First-principles data

Compound	Symmetry	Theory	E_form [eV atom⁻¹]
Cs3Au2Br	P4/mmm	PBEsol	-0.75